Simulation summary

Crystal  Symmetry  Functional  net magnetization [μ_B/atom]
Cu2CdSiSe4  Pmn21  HSE06 hybrid DFT  0.00
BLiMo2O8  #3  r2SCAN meta-GGA  0.00
Cu4RbS3Se  #187  r2SCAN meta-GGA  0.00
Li5O5Ta  #82  r2SCAN meta-GGA  0.00